Within DFT-r2SCAN, Pt₃NiW₂ (space group Pmmm) is found to have a net magnetization of 0.00 μB/atom.
La₃BaSbTe₃ (space group P6₃mc) was studied in r2SCAN+rVV10 (remark: the magnetic order is undecided), where its maximum local moment m_max equals 0.08 Bohr magnetons, its magnetisation μ_0M equals 0.01 T, its magnitude of the spin polarization at the Fermi level equals 19 % and its energetic preference for ferromagnetism over the lowest-lying alternative ordering equals 3 meV per magnetic atom.
Cs₁₂As₄Se₁₁ (space group P1) was studied in HSE06+D3, where its ΔH_f equals -1.03 eV per atom.
Within DFT-r2SCAN, Be₂MnAs₂ (space group P-3m1) is found to have a modulus of rigidity of 48 GPa and a Young's modulus of elasticity of 120 GPa.
Al₃Zn₂Cd₂Cu₃Te₈Se₂ (space group C2) was studied in DFT-r2SCAN, where its mean atomic volume equals 27.9 Å³/atom.
Within r2SCAN+rVV10, MoIn₂₂ScSe₃₀S₆(11-1) surface (space group Cm) is found to have a surface energy γ of 0.47 J/m^2.
Ge₂Si(001) surface (space group Imma) was studied in DFT-r2SCAN, where its ionisation energy equals 4.86 eV.
Within r2SCAN+U, Mn₄HgY₂Te₄O₂₄ (space group P-1) is found to have a ΔH_f of -1.78 eV per atom.